DFT results

## CdBi3N (space group Pm-3m)
DFT (PBEsol) results
electronic density of states near the Fermi level (within about 0.2 eV): 0.565 states/eV per atom

## SnCoLa2 (space group No. 160), (11-20) biaxial strain, ε = +1.6%
hybrid DFT (HSE06) results
electronic density of states near the Fermi level (within about 0.2 eV): 0.840 states/eV per atom
mean carrier speed at the Fermi energy: 2.170 10⁵ m/s
strain energy: 1.797 meV atom⁻¹
average in-plane normal stress (+ tensile, − compressive): 0.615 GPa

## tungsten digermanide (space group No. 139)
DFT (PBEsol) results
electronic density of states near the Fermi level (within about 0.2 eV): 0.286 states/eV per atom
mean carrier speed at the Fermi energy: 4.589 10⁵ m/s

## W2Ti2CN3 (space group No. 25)
hybrid DFT (HSE06) results
electronic density of states near the Fermi level (within about 0.2 eV): 0.167 states/eV per atom